[BLYP] CsLuS₂ (R3̄m): me* = 0.49 mₑ